Calculated properties

[r2SCAN] monoclinic Au4Ge3P5(100) surface in Pc, #7: surface energy = 0.69 J/m²
[r2SCAN] orthorhombic YZn2(011) surface in Imma, #74: surface energy = 1.08 J/m²
[r2SCAN] tetragonal BaNi8Al10(001) surface in P4/mmm, #123, treated as non-magnetic: surface energy = 0.63 J/m²
[r2SCAN] tetragonal CsAg5Se3(111) surface in P42/mnm, #136: surface energy = 0.36 J/m²
[r2SCAN] D022 TaPd3 in I4/mmm, (112) surface: surface energy = 2.02 J/m²
[r2SCAN] BaPt2Sn in P63/mmc, (10-12) surface: surface energy = 0.85 J/m²
[r2SCAN] monoclinic Dy2O2(O2) in C2/m, #12, (11-1) face: surface energy = 1.02 J/m²
[PBEsol] orthorhombic Ta3VP4(001) surface in Pmm2, #25: surface energy = 2.34 J/m²